Calculated properties

SnO2 [P-3m1, #164], 2D sheet, 1L | HSE06@PBE | electron affinity (EA): 5.53 eV [measured: SnO2 (P42/mnm): electron affinity = 4.8 eV]
SnZrS4 [P2/m, #10], 2D sheet, 1L | r²SCAN+D3(BJ) | cleaving energy: 0.30 J/m2
rock-salt HfN [Fm-3m], (001) surface, 6.8 Å film | DFT (PBEsol) | D(E) averaged from about 0.2 eV below to about 0.2 eV above E_F: 0.329 states/eV per atom
SrSO3 [P21/m], (010) surface, 15.7 Å film | HSE06@PBE | valence band maximum below the vacuum level: 6.84 eV
theta-Al2O3, O_i[0], 30-site supercell, μ_Al at the Al-rich limit | SevenNet-l3i5 (machine-learned potential) | formation energy E_f: 7.47 eV
MoWS2Se2 [P-6m2, #187], V_S[0], biaxial ε_∥ = -1.5%, (0001) plane in the ordered lattice's basis, cell size 24 atoms, μ_i at pure-element values | optB88-vdW (remark: doubtful: it includes the strain energy of another functional's geometry) | formation energy E_f: 3.26 eV
Sn4Si3GeO16 [Pmm2, #25] | DFT (PBE) | effective mass of electrons: 0.24 m₀
Zn2MgO3 [P3m1, #156] | DFT (PBEsol) | lattice parameter a: 3.256 Å | lattice parameter c: 15.50 Å
VCa2N3(001) surface [C2/c, #15], 11.5 Å thick film | PBE0 | calculated energy band gap: 3.44 eV
spinel Cr2MgO4, Mg_Cr[0], 28 atoms/cell | DFT (r2SCAN) (remark: not the ground state) | total spin moment m_s of the cell: 20 μ_B | largest local magnetic moment (spin contribution): 2.877 μ_B
B2 NiAl [Pm-3m], neutral Ni vacancy, 32-atom cell, Ni-rich | DFT (PBEsol) | formation energy E_f: 1.21 eV
ordered Ge1.5Si1.5N4 [R-3m, #166] | revPBE | effective mass of electrons: 0.34 m₀